CH2C(C)C(C)CHO + O → CH2C(C)C(C)CO + OH reaction with all species adsorbed on Ru(0001) by harmonic transition-state theory on optB88-vdW//rev-vdW-DF2 (remark: the same calculation in rev-vdW-DF2 missed its lab check on barriers) → log10 k_fwd (s⁻¹ per site, unit coverages) at 200 °C -4.4, log10 k_fwd (s⁻¹ per site, unit coverages) at 300 °C -1.3, log10 k_fwd (s⁻¹ per site, unit coverages) at 400 °C 0.9, lg(k_rev/s⁻¹) at 300 °C, site-normalised, unit coverages 5.0
clean α-Al2O3(0001), surface Al atom (bonded to 3 O, and to N of the adsorbate; 0.3 Å above the adsorbate-free surface's top heavy atom) beside the adsorbed product of the step SiMe2(NMe2)2 → SiMe2(NMe2)* + NMe2*, coverage 0.73 per nm² by r²SCAN on r²SCAN+rVV10 geometries (remark: the product may have lower forms) → ground-state q_Bader(Al) 2.46 e, Bader charge of Al with the core hole (hole charge included) 2.92 e
Si4O5N2/Si(001), mean line of the regular O atoms inside the amorphous Si4O5N2 in a stack by PBEsol on HSE06 geometries (remark: one small model of the interface) → standard deviation of per-atom O 1s shifts in the initial-state approximation 0.14 eV
amorphous InZnO_x (In/Zn = 5/1), In atom (bonded to 5 O; to 6 O without the defect; 2.45 Å from the defect) at an O vacancy (charge +2; the missing O was bonded to 4 In; nearest metals In at 2.1 Å, In at 2.2 Å, In at 2.4 Å, In at 2.8 Å and In at 3.6 Å) by r²SCAN (remark: not checked against measurements; a learned potential made the glass; without the cell's charged background, about 0.2 eV higher per unit of positive charge; with the core hole its sign may differ) → In 1s binding energy shift without final-state effects, relative to the In average in the defect-free film -0.20 eV, In 1s BE shift (initial state only, same atom, defective minus pristine) -0.12 eV
wurtzite ZnO, As_O center, charge +1, spin 1, about C1 symmetry, nucleus: Zn with 3 O at 1.92 Å and 1 As at 2.47 Å, 2.47 Å from the atom with the most spin by DD-PBE0 on HSE06 geometries → ⁶⁷Zn electric quadrupole coupling e²qQ/h 47.6 MHz, N↑ − N↓ in the atom's Voronoi cell 0.119 electrons
Si0.5Ge0.5(100)-(2×1), with one F on each dimer atom, etch step F2(g) → F (on a further Si) + F (on its neighbour Ge and a further Si), with the surface's Ge-Si parted (the first reaction of F2 near the Ge-Ge back bond of (*Ge)2GeF2; once the site has reacted with 1 F2), 1.22 nm² cell by RPBE//r²SCAN+rVV10 (remark: not checked against measurements; one random arrangement of the alloy) → E_ads of the reactant prior to reaction (more negative = stronger binding) 0.21 eV, reaction energy with the separated reactants as the zero of energy -4.90 eV
gas-phase reaction CH3C(O)OH + cyclo[OSiH2OSiH2OSiH2] → CH3C(O)OSiH2OSiH2OSiH2OH, second reactant: a molecular model of a siloxane ring of three Si; surface modeled: silica by ωB97X-D3(BJ) → r(H···O) in the product (cleaved bond) 2.01 angstrom, H–O Mayer bond order in the product (broken bond) 0.04, r(H–O) for the bond formed in the product 0.97 angstrom, Mayer bond order of the product's new hydrogen–oxygen bond 0.92, r(Si–O) for the bond formed in the product 1.70 angstrom, Mayer bond order of the product's new silicon–oxygen bond 1.02
tetragonal (P42/nmc) ZrO2 with Ca on 3.12% of the cation sites, compensating vacancies on 1.56% of the O sites and uncompensated vacancies on 3.12% of the O sites, stress-free, one quasi-random Zr31CaO61 cell by r²SCAN (remark: not checked against measurements) → mean electronic dielectric constant 5.47
Hf2Si (I4/mcm), r2SCAN structure by PBEsol + Boltzmann transport with a constant relaxation time (remark: the same calculation in r2SCAN missed its lab check on Hall coefficients for a constant mean free path; a component's sign depends on the scattering that is assumed; so anisotropic that a polycrystal's value can lie far from the mean) → ordinary Hall coefficient for B ∥ a and ωcτ ≪ 1 at 295 K (RH < 0 for electrons) 1.31 ×10⁻¹⁰ m³/C, ordinary weak-field Hall coefficient at 295 K with the field along the c axis (negative for electron-like carriers) 20.9 ×10⁻¹⁰ m³/C, ordinary ⟨RH⟩ (295 K, B → 0, orientation average) 7.85 ×10⁻¹⁰ m³/C
single gas-phase pair of neutral B and Pt atoms, lowest electronic state found, positive if the Pt end is positive by scalar-relativistic r²SCAN → dipole moment at R = 1.1 Å 0.34 D, dipole moment at R = 1.2 Å 0.60 D, dipole moment at R = 1.3 Å 0.78 D, dipole moment at R = 1.4 Å 0.91 D, dipole moment at R = 1.5 Å 1.01 D
α-cristobalite SiO2(101) with 4.9 single silanols per nm², band of the O-H stretch of OH bonded to Hf (one mode per cell) at the reacting site after the step Hf-O-H* + HfCl4 → Hf-O-HfCl3* + HCl (earlier: HfCl4 binds at O-H and loses Cl as HCl, then H2O replaces the grafted group's Cl with OH, releasing HCl (three times)), 1.6 nm² cell by GGA-PBEsol (remark: the product may have lower forms) → average bond length for the stretching mode 0.969 angstrom
B19 MoIr (Pmma), r2SCAN structure, axes b < a < c by PBEsol + Boltzmann transport with a constant mean free path (remark: the same calculation in r2SCAN missed its lab check) → apparent carrier concentration from the magnitude of the mean Hall coefficient at 295 K 4.46 ×10²² cm⁻³, Hall mobility per nm of mean free path at 295 K 2.05 cm²/Vs
ligand-exchange pathway from SiCl4 + SiH4 to SiHCl3 + SiH3Cl in the gas phase by PW6B95-D3(BJ)//ωB97X-D3(BJ) (remark: not checked against measurements) → enthalpy of reaction at 298 K 0.3 kJ/mol
Er-doped monoclinic HfO2 (P21/c) with Er on 6.25% of cation sites and charge-compensating vacancies on 1.56% of O sites, clamped to the polar phase's (001) plane at -2% biaxial strain, in its own lowest orientation, one quasi-random Hf30Er2O63 cell by HSE06 on r²SCAN+rVV10 geometries (remark: not checked against measurements; 4f levels left out) → calculated band-gap energy (counting any defect levels) 5.33 eV
MoSi2 (I4/mmm), Ge_Si center, rich limits set by the pure elements or spontaneous vacancies, ignoring other compounds by optB86b-vdW on r²SCAN geometries (remark: not checked against measurements; may not be converged with the cell's size) → dissolution energy of Ge from bulk Ge (Mo-rich) -0.09 eV, dissolution energy of Ge from bulk Ge (Si-rich) 0.60 eV
neutral complex [Ni(C5H7O2)(OH)(H2O)3] in water, octahedral, triplet, ligand bound by 2 carbonyl O; ligand, in any protonation state: acetylacetonate by ωB97M-V/SMD//B3LYP-D4 with no outer waters → IAO-derived charge on the nickel atom 1.37 e, intrinsic atomic orbital charge on the acetylacetonate ligand -0.75 e, mean IAO charge of the aqua ligands 0.05 e, IAO charge on the hydroxide ligand -0.77 e, intrinsic atomic orbital (IAO) charge of the most positive hydrogen 0.428 e, unpaired spin population on the Ni atom 1.76
Ag (Fm-3m), free-standing 0.87 nm diameter [100] nanowire, 14 atoms per repeat, 300 K, current along the wire by PBEsol + non-self-consistent spin-orbit coupling on rescaled r²SCAN geometries (remark: not checked against measurements) → ballistic-limit conductance (chemical potential shift Δμ = -0.2 eV) 4.22 G₀, ballistic-limit conductance (chemical potential shift Δμ = -0.1 eV) 5.31 G₀, ballistic-limit conductance (chemical potential shift Δμ = +0.1 eV) 7.88 G₀, ballistic-limit conductance (chemical potential shift Δμ = +0.2 eV) 7.36 G₀
diamond (C), Hf_C center, neutral, 1e20 defects/cm³ by HSE06 (partly with r²SCAN force constants) + T-matrix and Boltzmann transport (remark: the same calculation in r2SCAN missed its lab check; from a small supercell, whose images affect the defect strongly) → κL (300 K, defect mass perturbation only) 526 W/mK, phonon thermal conductivity at 300 K with defect-induced force-constant changes but no mass difference 826 W/mK
amorphous InGaZnO4, O vacancy (charge +1; the missing O was bonded to 1 In, 2 Ga and 1 Zn; nearest metals Ga at 1.8 Å, Zn at 2.1 Å, In at 2.3 Å, Ga at 2.3 Å and Ga at 3.4 Å) by r²SCAN (remark: not checked against measurements; a learned potential made the glass; it may ionize in a larger cell; this form is never the stable one in HSE06) → square root of the second central moment of the full EPR spectrum due to In, Ga and H hyperfine interactions 84.9 mT, RMS field spread σB of the whole In, Ga and H EPR hyperfine pattern about its center of gravity (largest single-nucleus contribution excluded) 56.8 mT, spin participation ratio (as a fraction of a cell of about 170 atoms) 0.062
shorted SrIrO3(001)/PbZr0.5Ti0.5O3(001)/SrIrO3(001) MFM stack (tetragonal P4mm ferroelectric, IrO2 electrode termination), 17 cation planes thick, ending in PbO, ordered alloy, cubic perovskite SrIrO3 strained to fit the film, abrupt single-domain model, planes counted from the interface that the polarization points away from by r²SCAN+rVV10 (remark: not checked against measurements) → out-of-plane polar cation–anion displacement in cation layer 13 0.43 angstrom, out-of-plane polar cation–anion displacement in cation layer 14 0.32 angstrom, out-of-plane polar cation–anion displacement in cation layer 15 0.41 angstrom, out-of-plane polar cation–anion displacement in cation layer 16 0.33 angstrom, out-of-plane polar cation–anion displacement in cation layer 17 0.34 angstrom
Cu (Fm-3m), Sb_Cu center by PBEsol + defect scattering theory → residual resistivity per atomic percent in the dilute limit 4.50 μΩ cm per at.%
Al(C2H5)2Cl adsorbed on Al/Ir-terminated IrAl(110) by r²SCAN+rVV10//rev-vdW-DF2 (remark: the same calculation in rev-vdW-DF2 missed its lab check) → surface binding energy of the adsorbate, Eb (negative if bound) -2.41 eV, formation energy taking Al(s), CH4(g), HCl(g) and H2(g) as the reference states -0.40 eV
a-InGaZnO (In:Ga:Zn = 5:1:6), Zn atom (bonded to 4 O; 2.28 Å from the defect) at an O vacancy holding two H (charge +2; as one H on metal and a hydroxyl; the missing O was bonded to 1 In and 3 Zn; nearest metals Zn at 1.8 Å, In at 2.0 Å, Zn at 2.4 Å, Zn at 2.4 Å and In at 3.6 Å) by HSE06 on r²SCAN geometries (remark: such values missed their lab check; a learned potential made the glass; includes a lasting rearrangement of the glass) → ⁶⁷Zn quadrupole coupling constant (C_Q) 26.0 MHz
fluorinated monoclinic HfO2(-111), with 18.3 F per nm², reaction Hf(OCH3)* + 3 F* → Hf vacancy + HfF3(OCH3)(g) at a top Hf atom (originally bonded to already come out onto the surface, 6.3 Å from its site, and has 6 F), in a rebuilt form of the surface, 1.31 nm² cell by rev-vdW-DF2//r²SCAN+rVV10 (remark: not checked against measurements; includes a rearrangement of the surface; the surface has many rebuilt forms, and lower ones may exist; the surface is metastable, as it has a lower form) → E_des(etch product) 2.34 eV
5-layer stack of BN in Ab Bc Ca Bc Ca stacking, sites lettered from the bottom, anions in capitals by rev-vdW-DF2 (remark: not checked against measurements) → electrostatic potential offset of layer 2 relative to layer 1 (averaged over each layer's atoms, layers labelled from the bottom) 163.1 mV, electrostatic potential offset of layer 3 relative to layer 2 (averaged over each layer's atoms, layers labelled from the bottom) 137.2 mV, electrostatic potential offset of layer 4 relative to layer 3 (averaged over each layer's atoms, layers labelled from the bottom) -131.8 mV, electrostatic potential offset of layer 5 relative to layer 4 (averaged over each layer's atoms, layers labelled from the bottom) 102.8 mV
nonpolar orthorhombic Pbcn polymorph of Hf0.5Zr0.5O2 at an Mg cation fraction of 3.12% and a compensating O-vacancy site fraction of 1.56%, stress-free, one quasi-random Zr16Hf15MgO63 cell by r²SCAN+rVV10 → unit-cell volume per cation site 36.35 Å^3
LaMgAg (P-62m), r2SCAN structure by HSE06 + Boltzmann transport with a constant relaxation time (remark: the same calculation in r2SCAN missed its lab check on Hall coefficients for a constant mean free path) → ordinary Hall coefficient for B ∥ a and ωcτ ≪ 1 at 295 K (RH < 0 for electrons) 1.43 ×10⁻¹⁰ m³/C, ordinary weak-field Hall coefficient at 295 K with the field along the c axis (negative for electron-like carriers) 10.4 ×10⁻¹⁰ m³/C, ordinary ⟨RH⟩ (295 K, B → 0, orientation average) 4.42 ×10⁻¹⁰ m³/C
clean (001) surface of C54-type TiSi2, MoCl5 adsorbed, 1.57 nm² cell by transition-state theory on optB88-vdW//r²SCAN+rVV10 (remark: not checked against measurements; the slab has a lower form) → Arrhenius desorption activation energy of the intact molecule at 250 °C 6.88 eV, log10[k_des,mol (s⁻¹)] at 150 °C -62.9, log10[k_des,mol (s⁻¹)] at 250 °C -47.2, log10[k_des,mol (s⁻¹)] at 350 °C -36.6, log10[k_des,mol (s⁻¹)] at 450 °C -29.0
layer of N adatoms on the (110) surface of CoSi2 with mixed Co-Si termination, 1.21 nm² cell by optB88-vdW//rev-vdW-DF2 (remark: not checked against measurements) → average formation energy per adsorbate at a coverage of 0.8 nm⁻², relative to gas-phase N2 -0.42 eV
scission by aqueous HF2⁻ of the Ti–N bond in a Ti(OH)3-NH2 cluster modeling the oxidized surface of titanium nitride, 3 further explicit waters, etchant at 1 mol/L, a path on which the metal first binds the new group by PBE0-D3(BJ)/SMD//B3LYP-D4 (remark: this method missed its lab check; includes the metal's uptake of water; the metal may hold too few waters) → Gibbs free energy of the product complex relative to the separated reactants at 25 °C -47.3 kJ/mol
amorphous Ta2O5 with 4.7 OH per nm², reaction O-H* + Ru(EtCp)2 → O-Ru(EtCp)* + EtCpH (Ru(EtCp)2 = bis(ethylcyclopentadienyl)ruthenium) at a full inhibitor layer of butylphosphonic acid (bound by BuPO3H2 + OH* → PC4H10O3* + H2O; 4.7 per nm²), less one molecule per cell,, 1.27 nm² cell by optB88-vdW//r²SCAN+rVV10 (remark: not checked against measurements; one patch of a glass that a learned potential made; the reference layer relaxed to a lower form; the slab has a lower form) → ΔE, separated reactants → adsorbed products 1.28 eV
gas-phase reaction WF6 + SiH3NHSiH3 → W(N(SiH3)2)F5 + HF, second reactant: a molecular model of an imide bridge; surface modeled: silicon nitride by ωB97M-V//ωB97X-D3(BJ) (remark: not checked against measurements) → ΔH‡(298 K) relative to separated reactants on the singlet surface 104.5 kJ/mol